DFT results

clean copper (111) surface, p-toluidine adsorbed, 0.88 nm² cell by rev-vdW-DF2//r²SCAN+rVV10 (remark: this method missed its lab check on desorption) => molecular ΔE_ads (negative for binding) -0.98 eV
Mo(CH3NCH2)(N(CH3)2)3 adsorbed on Si-terminated Mo3Si(110) by rev-vdW-DF2 (remark: this method missed its lab check) => formation energy relative to Mo(s), CH4(g), NH3(g) and H2(g) 6.23 eV
an adlayer of atomic N on Rh(211), 1.07 nm² cell by RPBE//rev-vdW-DF2 (remark: the surface itself rearranges; lies above a mixture of thinner and denser layers in rev-vdW-DF2) => E_f per adsorbate at 11.2 nm⁻² (average, referenced to N2(g)) 0.59 eV
zinc–zirconium neutral-atom pair in isolation, lowest electronic state found, relative to the separate atoms by scalar-relativistic r²SCAN (remark: not checked against measurements; r2SCAN's free Zr atom has a configuration that isn't the lowest in CCSD(T)) => pair potential V(r) at r = 1 Å 128.5 eV, pair potential V(r) at r = 1.1 Å 83.22 eV, pair potential V(r) at r = 1.2 Å 54.52 eV, pair potential V(r) at r = 1.3 Å 36.14 eV, pair potential V(r) at r = 1.4 Å 24.21 eV, pair potential V(r) at r = 1.5 Å 16.30 eV